Computed values

SevenNet-0 (machine-learned potential) gives Sr$_{2}$ZrSnO$_{6}$ (#12) an isotropic shear modulus μ (Hill approximation) of 72.92 GPa, an E$_{Hill}$ of 187.6 GPa, a ν$_{VRH}$ of 0.287, a longitudinal wave speed c$_{L}$ in a polycrystal of 6.555 km/s, a shear sound speed (polycrystalline) of 3.585 km/s and a Debye characteristic temperature from elastic data of 492.9 K.
PET-OMat-S (machine-learned potential) gives RuCuCo$_{2}$Al$_{4}$ (#139) an isotropic shear modulus μ (Hill approximation) of 88.26 GPa, an E$_{Hill}$ of 224.7 GPa, an elastic stiffness c11 of 283.2 GPa, an elastic stiffness c12 of 82.21 GPa, an elastic stiffness c13 of 136.9 GPa and an elastic stiffness c33 of 207.9 GPa.
PET-OMat-S (machine-learned potential) predicts that V5CuOs4 (P4/mmm) has an isotropic shear modulus μ (Hill approximation) of 93.50 GPa, an E$_{Hill}$ of 248.4 GPa, an elastic stiffness c11 of 339.9 GPa, an elastic stiffness c12 of 196.4 GPa, an elastic stiffness c13 of 204.8 GPa and an elastic stiffness c33 of 288.3 GPa.
PET-OMat-S (machine-learned potential) gives SrMnZnP (P4/nmm) an isotropic shear modulus μ (Hill approximation) of 20.55 GPa, an E$_{Hill}$ of 54.32 GPa, an elastic stiffness c11 of 101.0 GPa, an elastic stiffness c12 of 44.66 GPa, an elastic stiffness c13 of 25.76 GPa and an elastic stiffness c33 of 74.05 GPa.